{"compound": "CsMg₂Ca₂As₃", "space_group": "Pmmm", "method": "vdW-DF", "remark": "doubtful: it includes the strain energy of another functional's geometry", "ΔEf [eV per atom]": -0.9}
{"compound": "GeC", "space_group": "R3m", "method": "DFT (LDA)", "remark": "doubtful: it includes the strain energy of another functional's geometry", "ΔEf [eV per atom]": 0.4}
{"compound": "In₂PdAu₃Sn₃", "space_group": "P3m1", "method": "DFT-PBEsol", "ΔEf [eV per atom]": -0.2}
{"compound": "H3CdSI3", "space_group": "P1", "method": "r²SCAN+D3(BJ)", "ΔEf [eV per atom]": -0.5}
{"compound": "Hf₅Bi₄", "space_group": "I4/m", "method": "DFT-PBEsol", "ΔEf [eV per atom]": -0.2}
{"compound": "Al2Ga2N2PAs", "space_group": "Amm2", "system": "Amm2 order with 50% unlike pairs", "method": "DFT (r2SCAN)", "ΔEf [eV per atom]": -0.5}
{"compound": "Pd4Cd3Al", "space_group": "I4/mmm", "method": "vdW-DF-cx", "ΔEf [eV per atom]": -0.5}
{"compound": "BaY₂S₂", "space_group": "I4/mmm", "method": "DFT-PBEsol", "ΔEf [eV per atom]": -1.4}
{"compound": "GeSb₂S₄", "space_group": "I4̄m2", "method": "DFT-PBEsol", "ΔEf [eV per atom]": -0.2}
{"compound": "C₆H₆N₂OSe₂", "space_group": "P2₁", "method": "revTPSS", "remark": "doubtful: it includes the strain energy of another functional's geometry", "ΔEf [eV per atom]": 0.1}
{"compound": "Ge4Sn3Se2Te5", "space_group": "R3m", "method": "DFT (r2SCAN)", "remark": "doubtful: it includes the strain energy of another functional's geometry", "ΔEf [eV per atom]": -0.1}
{"compound": "W₂B₃", "space_group": "Imm2", "method": "SevenNet-0 (machine-learned potential)", "ΔEf [eV per atom]": -0.4}
{"compound": "Cd₃Hg₅S₄Se₄", "space_group": "P3m1", "method": "DFT (LDA)", "remark": "doubtful: it includes the strain energy of another functional's geometry", "ΔEf [eV per atom]": -0.3}
{"compound": "PbMg₂Cl₆", "space_group": "P3̄1m", "method": "DFT-PBEsol", "ΔEf [eV per atom]": -1.7}
{"compound": "Ta2MnIn", "space_group": "P4/mmm", "method": "PET-OMat-S (machine-learned potential)", "ΔEf [eV per atom]": 0.0}
{"compound": "palladium monotelluride (PdTe)", "space_group": "F4̄3m", "method": "DFT (r2SCAN)", "ΔEf [eV per atom]": -0.2, "experimental value": "PdTe (P63/mmc): formation enthalpy -9 kcal/mol, or -0.195 eV/atom (298 K)"}
{"compound": "Li₂SiS₂Se", "space_group": "Imm2", "method": "PET-OMAD-S (machine-learned potential)", "ΔEf [eV per atom]": -1.0}
{"compound": "GeMnSe4", "space_group": "C2/m", "method": "SevenNet-0 (machine-learned potential)", "remark": "doubtful: it includes the strain energy of another functional's geometry", "ΔEf [eV per atom]": -0.3}
{"compound": "SrTaO2", "space_group": "C2/m", "method": "r²SCAN+rVV10", "remark": "doubtful: it includes the strain energy of another functional's geometry", "ΔEf [eV per atom]": -2.1}
{"compound": "ScRuCuSn", "space_group": "F4̄3m", "method": "DFT (r2SCAN)", "ΔEf [eV per atom]": -0.4}
{"compound": "ScMn₃S₄", "space_group": "R3̄m", "method": "SevenNet-l3i5 (machine-learned potential)", "ΔEf [eV per atom]": -0.9}
{"compound": "NbPtSSe₃", "space_group": "P3m1", "method": "DFT-PBEsol", "remark": "doubtful: it includes the strain energy of another functional's geometry", "ΔEf [eV per atom]": -0.6}
{"compound": "RhAsS", "space_group": "Pmn2₁", "method": "RPA@r²SCAN", "ΔEf [eV per atom]": -0.7}
{"compound": "Ir₄In₃Sn₃", "space_group": "P2/m", "method": "SCAN", "remark": "doubtful: it includes the strain energy of another functional's geometry", "ΔEf [eV per atom]": -0.2}
{"compound": "Sc3RhCo2", "space_group": "I4/mmm", "system": "I4/mmm order with 56% unlike pairs", "method": "PET-OMat-S (machine-learned potential)", "ΔEf [eV per atom]": -0.6}
{"compound": "MnFeCo₃Pt₃", "space_group": "P4mm", "method": "SCAN", "remark": "doubtful: it includes the strain energy of another functional's geometry", "ΔEf [eV per atom]": -0.3}
{"compound": "Co₂Nb₃Ge₄", "space_group": "C2/m", "method": "PET-OMat-S (machine-learned potential)", "ΔEf [eV per atom]": -0.2}
{"compound": "Ni₅In", "space_group": "Cmmm", "system": "magnetic ordering: ferromagnetic", "method": "DFT (r2SCAN)", "remark": "doubtful", "ΔEf [eV per atom]": 0.0}
{"compound": "ScB₄N₅", "space_group": "I4̄", "method": "SevenNet-l3i5 (machine-learned potential)", "ΔEf [eV per atom]": -1.0}
{"compound": "CoPtNiSi3", "space_group": "Pmm2", "method": "DFT (r2SCAN)", "ΔEf [eV per atom]": -0.3}
{"compound": "Fe₇Co", "space_group": "I4/mmm", "method": "DFT-PBEsol", "ΔEf [eV per atom]": 0.0}
{"compound": "W2Ru", "space_group": "I4/mmm", "method": "DFT-PBEsol", "ΔEf [eV per atom]": 0.3}